formula	space group	system	functional	remark	result	observed
orthorhombic BaCaCu	Cmcm	-	r²SCAN+rVV10	the magnetic order is undecided	net spin moment 0.04 μ_B/atom	-
AlTa11N12	R32	(10-11) surface	DFT-LDA	-	specific surface energy 3.20 J m⁻²	-
orthorhombic CoTaV	Amm2	-	r²SCAN	-	ρ 11.68 g/cm³; formation energy with respect to competing phases 29 meV atom⁻¹; energy of cohesion 5.95 eV atom⁻¹; density of states at the Fermi energy 0.87 per eV per atom	-
monoclinic Rh₃SnTe₅	P2/m	-	r²SCAN	-	ΔH_f -0.49 eV atom⁻¹	-
cubic Zr (zirconium)	Fm-3m	-	r²SCAN	-	ρ 6.49 g/cm³; formation energy with respect to competing phases 70 meV atom⁻¹; energy of cohesion 5.62 eV atom⁻¹; density of states at the Fermi energy 1.43 per eV per atom	Zr (P63/mmc): cohesive energy 6.25 eV per atom (tabulated as surface binding energy, taken equal to cohesive energy); Zr (hexagonal, P63/mmc): density 6.51 g/cm³ (298 K)
triclinic F₅RbSb	P1	(1 -1 3) surface	r²SCAN+rVV10	-	specific surface energy 0.24 J m⁻²	-
tetragonal CoPt₈	I4/mmm	(4 1 1) surface	r²SCAN	-	WF 5.44 eV	-
orthorhombic MgO₂Sr	Pnma	-	r²SCAN	-	ΔH_f -2.87 eV atom⁻¹	-
orthorhombic BO₆Sc₃	Pnma	-	r²SCAN	-	shear modulus 86 GPa; Young's modulus of elasticity 223 GPa	-
BiS2	C2/m	-	r²SCAN+rVV10	-	formation energy of a surface S vacancy 0.30 eV	-
tetragonal BeGa₂GeN₄	I-42m	-	r²SCAN	-	theoretical energy band gap 3.00 eV	-
Bi3AlO6	Cmc21	-	r²SCAN+rVV10	-	ρ 8.57 g/cm³; formation energy with respect to competing phases 84 meV atom⁻¹; energy of cohesion 4.62 eV atom⁻¹	-
tetragonal Li₂SnF₆ (lithium hexafluorostannate)	P4₂/mnm	-	HSE	-	volume per atom 11.5 A^3/atom	-
tetragonal Al₈Mn₄Sc	I4/mmm	-	r²SCAN	-	ΔH_f -0.34 eV atom⁻¹	-
hexagonal BaPd₂Zn₃	P6/mmm	-	r²SCAN	-	volume per atom 19.6 A^3/atom	-
rhombohedral RuTa₂V₃	R-3m	-	r²SCAN	-	net spin moment 0.00 μ_B/atom	-
hexagonal GaN₃Y₄	P6₃/mmc	-	r²SCAN	-	Wulff shape elongation 1.15; flatness of the crystal's equilibrium form 1; surface area fraction of the dominant form on the equilibrium crystal shape 36 %; average surface energy γ_avg of the Wulff particle 1.53 J m⁻²; energy of formation for a particle 5 nanometres in size -1.373 eV atom⁻¹; equilibrium morphology sphericity 0.96	-
orthorhombic CsCu₅S₃	Pmma	-	r²SCAN+rVV10	-	ρ 5.55 g/cm³; formation energy with respect to competing phases 0 meV atom⁻¹; energy of cohesion 3.89 eV atom⁻¹	-
RhCu2	P-3m1	-	r²SCAN	-	bulk modulus 197 GPa	-
monoclinic PdSe₅Tb₆	C2/m	-	r²SCAN	-	ΔH_f -1.88 eV atom⁻¹	-
rhombohedral LuTe₂Tl	R-3m	-	r²SCAN+rVV10	-	volume per atom 33.0 A^3/atom	-
NpI3	Cmcm	-	r²SCAN+rVV10	-	theoretical minimum direct band gap 1.62 eV	-
orthorhombic S₂Se₂Tl₃V	Fmm2	(0 1 0) surface	r²SCAN+rVV10	-	ionization potential 5.25 eV	-
NaPrO2	I41/amd	-	r²SCAN	-	volume per atom 15.8 A^3/atom	-
monoclinic HfN₅Ti₅	C2/m	-	r²SCAN	-	shear modulus 142 GPa; Young's modulus of elasticity 357 GPa	-
triclinic La₃₆O₇₂TeW₅	P-1	-	r²SCAN	-	ΔH_f -3.46 eV atom⁻¹	-
cubic C₇V₈	P4₃32	Nᵢ	r²SCAN	-	binding energy of an extra nitrogen atom to the host lattice 0.02 eV; V(host + one N atom) − V(host) -0.6 Å³; Δμ_tot of the cell upon incorporation of a single N atom 0.00 Bohr magnetons	-
orthorhombic Gd₂O₄Sr	Pnma	Sᵢ	r²SCAN	-	Δμ_tot of the cell upon incorporation of a single S atom 0.00 Bohr magnetons	-
wurtzite ZnO	P63mc	interstitial S	the study of a defect (r²SCAN, against HSE06's band edges)	-	defect formation energy for a midgap Fermi level, minimized over the allowed atomic chemical potentials 3.87 eV; ΔE_f of the interstitial (E_F at mid-gap, μ of the pure element) 3.32 eV	-
tetragonal As₄BeGe₂Zn	I-42m	Co_Ge	the study of a defect (r²SCAN, against HSE06's band edges)	-	defect formation energy for a midgap Fermi level, minimized over the allowed atomic chemical potentials 1.64 eV	-
triclinic CoK₄Mo₃O₁₂	P-1	-	r²SCAN+U	-	theoretical energy band gap 3.42 eV	-
Mn2Sn3O8	C2/m	-	r²SCAN+U	-	Wulff shape elongation 1.14; flatness of the crystal's equilibrium form 1.96; surface area fraction of the dominant form on the equilibrium crystal shape 37 %; average surface energy γ_avg of the Wulff particle 0.86 J m⁻²; energy of formation for a particle 5 nanometres in size -1.823 eV atom⁻¹; equilibrium morphology sphericity 0.85	-